Calculated properties

r²SCAN+U predicts that Ag2PdCr2O6 in C2/m has a per-atom electron population of the occupied Ag(4d) states of 9.7, a centroid of the occupied Ag 4d PDOS (E_VBM = 0) of -2.97 eV, a per-atom electron population of the occupied Pd(4d) states of 7.9, a centroid of the occupied Pd 4d PDOS (E_VBM = 0) of -4.16 eV, a per-atom electron population of the occupied Cr(3d) states of 4.1 and a centroid of the occupied Cr 3d PDOS (E_VBM = 0) of -2.24 eV. DFT (r2SCAN) predicts that IrRh₂Y₄ in R-3m, No. 166 has a per-atom electron population of the occupied Y(4d) states of 2.0, a centroid of the occupied Y 4d PDOS (EF = 0) of -2.16 eV, a per-atom electron population of the occupied Rh(4d) states of 8.4, a centroid of the occupied Rh 4d PDOS (EF = 0) of -2.36 eV, a per-atom electron population of the occupied Ir(5d) states of 8.1 and a centroid of the occupied Ir 5d PDOS (EF = 0) of -2.51 eV. r²SCAN+rVV10 predicts that Rb2TeSe in Pnma has a per-atom electron population of the occupied Rb(4p) states of 6.0, a centroid of the occupied Rb 4p PDOS (E_VBM = 0) of -11.28 eV, a per-atom electron population of the occupied Te(5s) states of 1.9, a centroid of the occupied Te 5s PDOS (E_VBM = 0) of -9.93 eV, a per-atom electron population of the occupied Te(5p) states of 4.6 and a centroid of the occupied Te 5p PDOS (E_VBM = 0) of -1.57 eV. r²SCAN+rVV10 predicts that CH₄LaNaO₇P₂ in P2₁/c, No. 14 has a per-atom electron population of the occupied La(5d) states of 1.1, a centroid of the occupied La 5d PDOS (E_VBM = 0) of -3.13 eV, a per-atom electron population of the occupied La(4f) states of 0.2, a centroid of the occupied La 4f PDOS (E_VBM = 0) of -2.02 eV, a per-atom electron population of the occupied H(1s) states of 0.5 and a centroid of the occupied H 1s PDOS (E_VBM = 0) of -5.43 eV. r²SCAN+U gives PaMn₂AcO₈ in I-4, No. 82 a per-atom electron population of the occupied Mn(3d) states of 4.8, a centroid of the occupied Mn 3d PDOS (E_VBM = 0) of -3.83 eV, a per-atom electron population of the occupied Ac(6d) states of 1.0, a centroid of the occupied Ac 6d PDOS (E_VBM = 0) of -3.45 eV, a per-atom electron population of the occupied Ac(5f) states of 0.4 and a centroid of the occupied Ac 5f PDOS (E_VBM = 0) of -2.86 eV. DFT (r2SCAN) gives AuPd₂Mg₈ in Immm, No. 71 a per-atom electron population of the occupied Pd(4d) states of 9.7, a centroid of the occupied Pd 4d PDOS (EF = 0) of -3.31 eV, a per-atom electron population of the occupied Au(5d) states of 9.8 and a centroid of the occupied Au 5d PDOS (EF = 0) of -5.15 eV. DFT (r2SCAN) gives Al₂Au₄MnMg in R-3m, No. 166 a per-atom electron population of the occupied Mn(3d) states of 5.5, a centroid of the occupied Mn 3d PDOS (EF = 0) of -3.39 eV, a per-atom electron population of the occupied Au(5d) states of 9.7, a centroid of the occupied Au 5d PDOS (EF = 0) of -5.54 eV, a per-atom electron population of the occupied Al(3p) states of 2.8 and a centroid of the occupied Al 3p PDOS (EF = 0) of -4.17 eV. DFT (r2SCAN) predicts that Ba5LaSi6 in Pnma has a per-atom electron population of the occupied Si(3p) states of 3.4 and a centroid of the occupied Si 3p PDOS (EF = 0) of -2.44 eV. DFT (r2SCAN) predicts that In₃CuMg₆ in P2₁/m, No. 11 has a per-atom electron population of the occupied Cu(3d) states of 9.8, a centroid of the occupied Cu 3d PDOS (EF = 0) of -3.36 eV, a per-atom electron population of the occupied In(5s) states of 1.5, a centroid of the occupied In 5s PDOS (EF = 0) of -5.56 eV, a per-atom electron population of the occupied In(5p) states of 3.1 and a centroid of the occupied In 5p PDOS (EF = 0) of -2.65 eV. r²SCAN+rVV10 predicts that TeSO4 in C2/c has a per-atom electron population of the occupied O(2p) states of 4.8 and a centroid of the occupied O 2p PDOS (E_VBM = 0) of -3.20 eV. DFT (r2SCAN) gives La2CoZnN in P4/mmm a per-atom electron population of the occupied Zn(3d) states of 9.9, a centroid of the occupied Zn 3d PDOS (EF = 0) of -7.29 eV, a per-atom electron population of the occupied N(2p) states of 4.1 and a centroid of the occupied N 2p PDOS (EF = 0) of -4.13 eV. DFT (r2SCAN) gives TiHfO₄ in P1, No. 1 a per-atom electron population of the occupied Hf(5d) states of 1.6, a centroid of the occupied Hf 5d PDOS (E_VBM = 0) of -3.24 eV, a per-atom electron population of the occupied Ti(3d) states of 1.9, a centroid of the occupied Ti 3d PDOS (E_VBM = 0) of -3.02 eV, a per-atom electron population of the occupied O(2p) states of 4.9 and a centroid of the occupied O 2p PDOS (E_VBM = 0) of -2.20 eV. DFT (r2SCAN) gives Cs₂Pb₂C₃O₉ in I2₁3, No. 199 a per-atom electron population of the occupied Cs(5p) states of 5.9, a centroid of the occupied Cs 5p PDOS (E_VBM = 0) of -7.59 eV, a per-atom electron population of the occupied Pb(6s) states of 1.9, a centroid of the occupied Pb 6s PDOS (E_VBM = 0) of -5.43 eV, a per-atom electron population of the occupied Pb(6p) states of 0.9 and a centroid of the occupied Pb 6p PDOS (E_VBM = 0) of -4.14 eV. DFT (r2SCAN) gives Ba2MgO3 in C2/c a per-atom electron population of the occupied Ba(5p) states of 5.9, a centroid of the occupied Ba 5p PDOS (E_VBM = 0) of -10.70 eV, a per-atom electron population of the occupied O(2p) states of 5.5 and a centroid of the occupied O 2p PDOS (E_VBM = 0) of -0.90 eV. DFT (r2SCAN) predicts that YSc4S4 in C2/m has a per-atom electron population of the occupied Y(4d) states of 2.4, a per-atom electron population of the occupied Sc(3d) states of 2.0, a centroid of the occupied Sc 3d PDOS (EF = 0) of -2.77 eV, a per-atom electron population of the occupied S(3p) states of 4.7 and a centroid of the occupied S 3p PDOS (EF = 0) of -5.63 eV. DFT (r2SCAN) predicts that Pd₂Rh₅Ru in I4/mmm, No. 139 has a per-atom electron population of the occupied Ru(4d) states of 7.1, a centroid of the occupied Ru 4d PDOS (EF = 0) of -3.26 eV, a per-atom electron population of the occupied Rh(4d) states of 8.1, a centroid of the occupied Rh 4d PDOS (EF = 0) of -3.03 eV, a per-atom electron population of the occupied Pd(4d) states of 9.2 and a centroid of the occupied Pd 4d PDOS (EF = 0) of -3.13 eV. DFT (r2SCAN) predicts that KZnB₃H₁₂ in R3, No. 146 has a per-atom electron population of the occupied H(1s) states of 1.0 and a centroid of the occupied H 1s PDOS (E_VBM = 0) of -2.45 eV. DFT (r2SCAN) predicts that BaZrB₂O₆ in R-3, No. 148 has a per-atom electron population of the occupied O(2p) states of 5.0 and a centroid of the occupied O 2p PDOS (E_VBM = 0) of -2.65 eV. r²SCAN+rVV10 predicts that KInGa2I4 in P2/m has a per-atom electron population of the occupied K(3p) states of 6.0, a centroid of the occupied K 3p PDOS (E_VBM = 0) of -14.21 eV, a per-atom electron population of the occupied In(5s) states of 1.9, a centroid of the occupied In 5s PDOS (E_VBM = 0) of -3.38 eV, a per-atom electron population of the occupied In(5p) states of 1.0 and a per-atom electron population of the occupied Ga(4s) states of 2.0. r²SCAN+U predicts that WGdSr₂O₆ in C2/m, No. 12 has a per-atom electron population of the occupied O(2p) states of 5.0 and a centroid of the occupied O 2p PDOS (E_VBM = 0) of -4.07 eV. r²SCAN+rVV10 predicts that N in P4₂/mnm, No. 136 has a per-atom electron population of the occupied N(2p) states of 3.0 and a centroid of the occupied N 2p PDOS (E_VBM = 0) of -1.55 eV. DFT (r2SCAN) predicts that ZnZr₂Sc₂ in I4/mmm, No. 139 has a per-atom electron population of the occupied Sc(3d) states of 2.0, a centroid of the occupied Sc 3d PDOS (EF = 0) of -1.15 eV, a per-atom electron population of the occupied Zr(4d) states of 3.2, a centroid of the occupied Zr 4d PDOS (EF = 0) of -1.24 eV, a per-atom electron population of the occupied Zn(3d) states of 9.9 and a centroid of the occupied Zn 3d PDOS (EF = 0) of -7.22 eV. DFT (r2SCAN) gives PbK₆O₅ in I4mm, No. 107 a per-atom electron population of the occupied O(2p) states of 5.2 and a centroid of the occupied O 2p PDOS (E_VBM = 0) of -0.80 eV. DFT (r2SCAN) predicts that IrRhHfY in F-43m, No. 216 has a per-atom electron population of the occupied Y(4d) states of 2.2, a centroid of the occupied Y 4d PDOS (EF = 0) of -3.34 eV, a per-atom electron population of the occupied Hf(5d) states of 2.7, a centroid of the occupied Hf 5d PDOS (EF = 0) of -3.17 eV, a per-atom electron population of the occupied Rh(4d) states of 8.4 and a centroid of the occupied Rh 4d PDOS (EF = 0) of -2.89 eV. r²SCAN+rVV10 predicts that HgPbTl₂Cl₆ in R3, No. 146 has a per-atom electron population of the occupied Hg(5d) states of 10, a centroid of the occupied Hg 5d PDOS (E_VBM = 0) of -5.76 eV, a per-atom electron population of the occupied Cl(3p) states of 5.5 and a centroid of the occupied Cl 3p PDOS (E_VBM = 0) of -2.12 eV. DFT (r2SCAN) gives Sc₃YSe₄ in Cmmm, No. 65 a per-atom electron population of the occupied Y(4d) states of 2.3, a per-atom electron population of the occupied Sc(3d) states of 2.0, a centroid of the occupied Sc 3d PDOS (EF = 0) of -3.15 eV, a per-atom electron population of the occupied Se(4p) states of 4.7 and a centroid of the occupied Se 4p PDOS (EF = 0) of -5.32 eV. r²SCAN+rVV10 predicts that Ga₃In₂TlI₆ in C2/m, No. 12 has a per-atom electron population of the occupied Ga(4s) states of 2.0, a centroid of the occupied Ga 4s PDOS (E_VBM = 0) of -4.13 eV, a per-atom electron population of the occupied Ga(4p) states of 1.1, a per-atom electron population of the occupied I(5p) states of 5.1 and a centroid of the occupied I 5p PDOS (E_VBM = 0) of -2.81 eV. DFT (r2SCAN) predicts that Tm2Ni2Al in Immm has a per-atom electron population of the occupied Tm(5d) states of 2.2, a centroid of the occupied Tm 5d PDOS (EF = 0) of -2.37 eV, a per-atom electron population of the occupied Ni(3d) states of 8.9, a centroid of the occupied Ni 3d PDOS (EF = 0) of -2.10 eV, a per-atom electron population of the occupied Al(3p) states of 2.5 and a centroid of the occupied Al 3p PDOS (EF = 0) of -2.68 eV. r²SCAN+U+rVV10 gives C₄H₂₀MnN₄O₁₈V₆ in P-1, No. 2 a per-atom electron population of the occupied V(3d) states of 2.9, a centroid of the occupied V 3d PDOS (E_VBM = 0) of -4.13 eV, a per-atom electron population of the occupied C(2p) states of 2.9, a centroid of the occupied C 2p PDOS (E_VBM = 0) of -5.79 eV, a per-atom electron population of the occupied O(2p) states of 4.8 and a centroid of the occupied O 2p PDOS (E_VBM = 0) of -3.20 eV. DFT (r2SCAN) predicts that In₂Mg₄Ba₃ in C2/m, No. 12 has a per-atom electron population of the occupied Ba(5p) states of 6.0, a centroid of the occupied Ba 5p PDOS (EF = 0) of -14.04 eV, a per-atom electron population of the occupied In(5s) states of 1.7, a centroid of the occupied In 5s PDOS (EF = 0) of -5.11 eV, a per-atom electron population of the occupied In(5p) states of 3.6 and a centroid of the occupied In 5p PDOS (EF = 0) of -1.13 eV. DFT (r2SCAN) predicts that SnVLa in P4/nmm, No. 129 has a per-atom electron population of the occupied Sn(5s) states of 1.4, a centroid of the occupied Sn 5s PDOS (EF = 0) of -7.55 eV, a per-atom electron population of the occupied Sn(5p) states of 3.2 and a centroid of the occupied Sn 5p PDOS (EF = 0) of -2.16 eV. DFT (r2SCAN) gives V₂Cr₃TlS₈ in Cm, No. 8 a per-atom electron population of the occupied Tl(6s) states of 1.9, a centroid of the occupied Tl 6s PDOS (E_VBM = 0) of -5.04 eV, a per-atom electron population of the occupied Tl(6p) states of 0.9, a per-atom electron population of the occupied Cr(3d) states of 4.7, a centroid of the occupied Cr 3d PDOS (E_VBM = 0) of -2.62 eV and a per-atom electron population of the occupied V(3d) states of 3.7.